formula & symmetry & method & result \\
\hline
cubic BeCd$_{3}$Te$_{4}$ & P-43m & r2SCAN+rVV10 & one-dimensional r.m.s. amplitude of vibration of cadmium atoms at 298 K 0.142 Å; one-dimensional r.m.s. amplitude of vibration of beryllium atoms at 298 K 0.129 Å; one-dimensional r.m.s. amplitude of vibration of tellurium atoms at 298 K 0.120 Å \\
monoclinic BaIn$_{2}$P$_{4}$O$_{14}$ & C2/c & DFT (r2SCAN) & one-dimensional r.m.s. amplitude of vibration of barium atoms at 298 K 0.141 Å; one-dimensional r.m.s. amplitude of vibration of indium atoms at 298 K 0.074 Å; one-dimensional r.m.s. amplitude of vibration of phosphorus atoms at 298 K 0.076 Å; one-dimensional r.m.s. amplitude of vibration of oxygen atoms at 298 K 0.104 Å \\
AgCu2PS4 & Pmn21 & DFT (r2SCAN) & one-dimensional r.m.s. amplitude of vibration of silver atoms at 298 K 0.155 Å; one-dimensional r.m.s. amplitude of vibration of copper atoms at 298 K 0.126 Å; one-dimensional r.m.s. amplitude of vibration of phosphorus atoms at 298 K 0.084 Å; one-dimensional r.m.s. amplitude of vibration of sulfur atoms at 298 K 0.101 Å \\
tetragonal HfBa$_{4}$As$_{4}$ & P4$_{2}$/nmc & r2SCAN+rVV10 & one-dimensional r.m.s. amplitude of vibration of barium atoms at 298 K 0.123 Å; one-dimensional r.m.s. amplitude of vibration of hafnium atoms at 298 K 0.095 Å; one-dimensional r.m.s. amplitude of vibration of arsenic atoms at 298 K 0.120 Å \\
triclinic ScPSe$_{2}$S$_{2}$ & P-1 & r2SCAN+rVV10 & one-dimensional r.m.s. amplitude of vibration of scandium atoms at 298 K 0.121 Å; one-dimensional r.m.s. amplitude of vibration of phosphorus atoms at 298 K 0.115 Å; one-dimensional r.m.s. amplitude of vibration of selenium atoms at 298 K 0.125 Å; one-dimensional r.m.s. amplitude of vibration of sulfur atoms at 298 K 0.131 Å \\
MgHg3Te4 & P-43m & r2SCAN+rVV10 & one-dimensional r.m.s. amplitude of vibration of magnesium atoms at 298 K 0.156 Å; one-dimensional r.m.s. amplitude of vibration of mercury atoms at 298 K 0.206 Å; one-dimensional r.m.s. amplitude of vibration of tellurium atoms at 298 K 0.152 Å \\
rhombohedral Ta$_{4}$Li$_{2}$O$_{11}$ & R-3c & DFT (r2SCAN) & one-dimensional r.m.s. amplitude of vibration of lithium atoms at 298 K 0.160 Å; one-dimensional r.m.s. amplitude of vibration of tantalum atoms at 298 K 0.063 Å; one-dimensional r.m.s. amplitude of vibration of oxygen atoms at 298 K 0.082 Å \\
tetragonal Be$_{2}$Y$_{2}$SiO$_{7}$ & P-42$_{1}$m & DFT (r2SCAN) & one-dimensional r.m.s. amplitude of vibration of yttrium atoms at 298 K 0.062 Å; one-dimensional r.m.s. amplitude of vibration of beryllium atoms at 298 K 0.069 Å; one-dimensional r.m.s. amplitude of vibration of silicon atoms at 298 K 0.056 Å; one-dimensional r.m.s. amplitude of vibration of oxygen atoms at 298 K 0.071 Å \\